Simulation summary

With ωB97M-V/C-PCM//B3LYP-D4, we obtain for the aqueous oxidation of the Si-H bond of Si-H at a corner of a ten-atom cage cut from silicon and capped with H, as on a (111) face (a cluster model of silicon) by H2O2 (3 further explicit waters, etchant at 1 mol/L, an alternative to the lowest path found, one-step oxidation) (remark: this method missed its lab check; probably too high, as this functional overestimates saddles with a long O-O bond) a Gibbs energy barrier at 25 °C (largest rise from the reactants or any minimum reached first) of 177.1 kJ/mol.
Calculations on the fragmentation of BHOCH(CH$_{2}$N(CH$_{3}$)$_{2}$)(CH$_{3}$) adsorbed on Ni(111) into the surface species BH and 1-(dimethylamino)propan-2-olate (dmap: 1-dimethylamino-2-propoxide) with RPBE//rev-vdW-DF2 yield an activation barrier from the adsorbed reactant of 1.57 eV.